Formula; Case; Functional; Remark; Result
clean Ru(0001); "O atom (in C4CrO4; bonded to C, and to Ru of the surface; O-C 1.21 Å, O-surface Ru 2.24 Å) of reacted Cr(CO)6 (split into C4CrO4 (on Ru) and 2 × CO (on Ru)), surface concentration Γ = 0.99 nm⁻²"; PBEsol ΔSCF on r2SCAN+rVV10 geometries; "its lab check passed, but had no case like this; other products may be lower"; O 1s core-level binding energy (CLBE, Fermi-level reference, aligned to one measured peak) 531.46 eV
pristine am-InGaZnO₄ surface; "surface O atom (bonded to H and 2 Ga; donating an H bond to O; 0.3 Å below the adsorbate-free surface's top heavy atom) beside reacted H2O2 (split into HO2 (on Zn) and H (on O)), surface concentration Γ = 0.86 nm⁻²"; HSE06 ΔSCF on r2SCAN+rVV10 geometries; "its lab check passed, but had no case like this; one small patch, and a learned potential made the glass; other products may be lower"; "O 1s BE (vs. E_vac of the adsorbate-free surface, one-point calibration to experiment) 538.54 eV; O 1s core-level shift with respect to the substrate line 2.49 eV"
amorphous SiO₂ surface with Si-CH₃ species at an areal density of 4.1 nm⁻²; "surface O atom (bonded to 2 Si, and to Hf of the adsorbate; 1.5 Å below the adsorbate-free surface's top heavy atom; one of 2 alike) beside intact adsorbed HfI4, surface concentration Γ = 0.69 nm⁻²"; HSE06 ΔSCF on r2SCAN+rVV10 geometries; "its lab check passed, but had no case like this; one small patch, and a learned potential made the glass; at best metastable, as a reacted form is lower"; "O 1s BE (vs. E_vac of the adsorbate-free surface, one-point calibration to experiment) 537.78 eV; O 1s core-level shift with respect to the substrate line 0.50 eV"
bare β-Si₃N₄ (0001) surface; O atom (bonded to H and C) of intact adsorbed acetic acid, surface concentration Γ = 0.67 nm⁻²; HSE06 ΔSCF on r2SCAN+rVV10 geometries; "its lab check passed, but had no case like this; the surface is metastable, as it has a lower form; at best metastable, as a reacted form is lower"; O 1s BE (vs. E_vac of the adsorbate-free surface, one-point calibration to experiment) 538.00 eV
Ir(111) slab with a p(2×2) array of O adatoms in threefold fcc positions (¼ monolayer); "surface O atom (bonded to 3 Ir, and to Ti of the adsorbate; 0.1 Å above the adsorbate-free surface's top heavy atom) beside intact adsorbed Ti(NMe2)4, surface concentration Γ = 0.98 nm⁻²"; RPBE ΔSCF on r2SCAN+rVV10 geometries; "its lab check passed, but had no case like this; partly dissociated, with a bond stretched by over 18%"; O 1s core-level binding energy (CLBE, Fermi-level reference, aligned to one measured peak) 530.58 eV
fluorinated wurtzite ZnO(10-10), with 11.9 F per nm²; "surface O atom (bonded to 4 Zn; 2.6 Å below the surface's top heavy atom; one of 4 alike)"; r2SCAN ΔSCF on r2SCAN+rVV10 geometries; "its lab check passed, but had no case like this; the surface is metastable, as it has a lower form"; "O 1s CEBE (vs. vacuum, calibrated to one measured line) 536.99 eV; O 1s core-level shift with respect to the substrate line -0.18 eV; O 1s XPS shift due to initial-state effects, measured from the substrate's own peak -0.32 eV; final-state term of ΔE_B(O 1s) relative to the substrate peak 0.14 eV"
clean monoclinic ZrO₂(1̄11) surface; "O atom (bonded to C; one of 3 alike) of intact adsorbed Mo(CO)6, surface concentration Γ = 0.75 nm⁻²"; HSE06 ΔSCF on r2SCAN+rVV10 geometries; its lab check passed, but had no case like this; "O 1s BE (vs. E_vac of the adsorbate-free surface, one-point calibration to experiment) 538.25 eV; O 1s core-level shift with respect to the substrate line 3.07 eV"
SiO2 on Si(110); mean line of the regular O atoms inside the amorphous SiO2 in a stack; r2SCAN ΔSCF on HSE06 geometries; one small model of the interface; E_VBM(Si) − E_CL(O 1s), calibrated to one experimental line 532.38 eV
bare hexagonal La2O3(0001); "surface O atom (bonded to 3 La; level with the surface's top heavy atom; one of 9 alike)"; r2SCAN ΔSCF on r2SCAN+rVV10 geometries; "its lab check passed, but had no case like this; a little less sure, as it converged slowly"; O 1s CEBE (vs. vacuum, calibrated to one measured line) 533.11 eV
surface-hydroxylated m-HfO₂(001) (7.6 OH_br/nm²); "surface O atom (bonded to 2 Hf, and to Mo of the adsorbate; 0.2 Å below the adsorbate-free surface's top heavy atom) beside the adsorbed product of the step O-H* + MoO2Cl2 → O-MoO2Cl* + HCl, surface concentration Γ = 0.95 nm⁻²"; HSE06 ΔSCF on r2SCAN+rVV10 geometries; "its lab check passed, but had no case like this; the product may have lower forms"; "O 1s BE (vs. E_vac of the adsorbate-free surface, one-point calibration to experiment) 535.92 eV; O 1s core-level shift with respect to the substrate line 0.61 eV"
a-Al₂O₃ with OH coverage of 7.2 nm⁻²; "surface O atom (bonded to H and 2 Al; donating an H bond to I; 2.4 Å below the adsorbate-free surface's top heavy atom) beside reacted HI (split into I (with no bond to the surface) and H (on O)), surface concentration Γ = 0.90 nm⁻²"; r2SCAN ΔSCF on r2SCAN+rVV10 geometries; "its lab check passed, but had no case like this; one small patch, and a learned potential made the glass; the surface is metastable, as it has a lower form; other products may be lower"; "O 1s BE (vs. E_vac of the adsorbate-free surface, one-point calibration to experiment) 537.98 eV; O 1s core-level shift with respect to the substrate line 1.95 eV; O 1s XPS shift due to initial-state effects, measured from the substrate's own peak 1.54 eV; final-state term of ΔE_B(O 1s) relative to the substrate peak 0.41 eV"
bare Mo(110); O atom (bonded to Mo, and to Mo of the surface) of intact adsorbed MoO2Cl2, coverage 0.89 per nm²; PBEsol ΔSCF on r2SCAN+rVV10 geometries; "its lab check passed, but had no case like this; partly dissociated, with a bond stretched by over 18%; at best metastable, as a reacted form is lower"; O 1s core-level binding energy (CLBE, Fermi-level reference, aligned to one measured peak) 530.12 eV
bare (100)-oriented silicon surface with asymmetric dimers in a primitive (2×2) pattern; O atom (bonded to H and C) of intact adsorbed EtCOOH, surface concentration Γ = 0.85 nm⁻²; HSE06 ΔSCF on r2SCAN+rVV10 geometries; -; O 1s BE (vs. E_vac of the adsorbate-free surface, one-point calibration to experiment) 537.13 eV
Si₀.₅Ge₀.₅(100)(2×1) surface with one hydrogen atom bonded to each end of every dimer; "O atom (in O2; bonded to O, and to Si of the surface) of reacted O3 (split into O (on Si) and O2 (on Ge and Si)), surface concentration Γ = 0.82 nm⁻²"; PBEsol ΔSCF on r2SCAN+rVV10 geometries; "one random arrangement of the alloy; other products may be lower; less sure, as electrons probably drifted into a level that the hole pulls down"; O 1s BE (vs. E_vac of the adsorbate-free surface, one-point calibration to experiment) 537.08 eV
orthorhombic Hf₀.₅Zr₀.₅O₂ capacitor with TiN(111) electrodes and an excess of 5.6 oxygen atoms per nm²; "O atom (bonded to 3 Ti at 2.10 to 2.40 Å and 2 Zr at 2.17 to 2.32 Å; 2.9 Å from the defect's centre; 1.5 Å outside the electrode's outer plane that the polarization points away from) at F on O's site (1.3 Å outside the electrode's outer plane that the polarization points away from) in a stack"; r2SCAN ΔSCF; "atoms' shifts narrowly missed their lab check; one small model of the interface; the oxide has a head-to-head domain wall; the oxide's binding energies are probably too high"; O 1s core-electron binding energy (CEBE) from the Fermi level, with one-line calibration to experiment 531.45 eV
nitrided 4H-SiC(112̄0)/SiO₂ stack; mean line of the regular O atoms inside the amorphous SiO2 in a stack; HSE06 ΔSCF; one small model of the interface; O 1s binding energy relative to the 4H-SiC valence band maximum, calibrated to one measured line 531.08 eV
gaseous triethoxyphosphine (P(OEt)3); "O atom (bonded to C and P; one of 3 alike), isolated molecule"; PBEsol ΔSCF on r2SCAN+rVV10 geometries; -; "O 1s CEBE (vs. vacuum, calibrated to one measured line) 537.83 eV; O 1s binding energy shift relative to O bonded to 2 H in gas-phase H₂O -2.07 eV"
bare MgO(100); "O atom (bonded to C; O-C 1.15 Å) of intact adsorbed W(CO)6, coverage 0.71 per nm²"; PBEsol ΔSCF on r2SCAN+rVV10 geometries; its lab check passed, but had no case like this; "O 1s BE (vs. E_vac of the adsorbate-free surface, one-point calibration to experiment) 537.23 eV; O 1s core-level shift with respect to the substrate line 3.19 eV"
bare, unpassivated (110) NiAl; O atom (bonded to H and O) of intact adsorbed H2O2, surface concentration Γ = 1.08 nm⁻²; PBEsol ΔSCF on r2SCAN+rVV10 geometries; "its lab check passed, but had no case like this; at best metastable, as a reacted form is lower"; O 1s core-level binding energy (CLBE, Fermi-level reference, aligned to one measured peak) 531.59 eV
amorphous SiO₂ MIM capacitor with Pt(111) electrodes; "O atom (bonded to 2 Si at 1.62 to 1.64 Å with an angle of 132°; 3.7 Å into the amorphous SiO2 from the electrode's outer plane) in a stack"; PBEsol ΔSCF on r2SCAN geometries; "atoms' shifts narrowly missed their lab check; one small model of the interface; the stack has a lower, rebuilt form; the oxide's binding energies are probably too high"; O 1s core-electron binding energy (CEBE) from the Fermi level, with one-line calibration to experiment 531.66 eV
amorphous Si2N2O with 1.7 NH2, 3.4 OH and 3.4 NH per nm²; "O atom (in C2H4O; bonded to C, and to Si of the surface) of reacted MeCHO (turned into C2H6NO (with NH2 from the slab, on Si)), coverage 0.85 per nm²"; PBEsol ΔSCF on r2SCAN+rVV10 geometries; "its lab check passed, but had no case like this; one small patch, and a learned potential made the glass; the surface is metastable, as it has a lower form; other products may be lower"; "O 1s BE (vs. E_vac of the adsorbate-free surface, one-point calibration to experiment) 537.24 eV; O 1s core-level shift with respect to the substrate line 0.89 eV"
hydroxylated anatase TiO2(001), with 4.7 terminal OH per nm²; "surface O atom (bonded to Ti, and to Ti of the adsorbate; level with the adsorbate-free surface's top heavy atom; one of 2 alike) beside the adsorbed product of the step O-H* + O-TiCl3* → (O)2TiCl2* + HCl (earlier: TiCl4 binds at O-H and loses Cl as HCl), coverage 0.78 per nm²"; PBEsol ΔSCF on r2SCAN+rVV10 geometries; "its lab check passed, but had no case like this; the real surface's full reconstruction is left out; the product may have lower forms"; "O 1s BE (vs. E_vac of the adsorbate-free surface, one-point calibration to experiment) 536.10 eV; O 1s core-level shift with respect to the substrate line 0.41 eV"
uncovered, distorted (100) face of TaN in its cubic phase; O atom (bonded to H and C, and to Ta of the surface) of intact adsorbed EtOH, surface concentration Γ = 0.65 nm⁻²; PBEsol ΔSCF on r2SCAN+rVV10 geometries; "its lab check passed, but had no case like this; the thin slab distorts; the surface is metastable, as it has a lower form; the slab is probably too thin, so it may be 0.4 eV off"; O 1s core-level binding energy (CLBE, Fermi-level reference, aligned to one measured peak) 534.46 eV